TiRuAl2 (F-43m)
functional: vdW-DF-C09
directionally averaged hole effective mass (harmonic mean): 0.610 m_0